| formula | symmetry | case | theory | remark | residual resistivity per atomic percent in the dilute limit [μΩ cm per at.%] |
|---|---|---|---|---|---|
| cubic nickel disilicide | Fm-3m | off-center N_Ni | r2SCAN + defect scattering theory | not checked against measurements; the real crystal may never be dilute in its defects | 37.3 |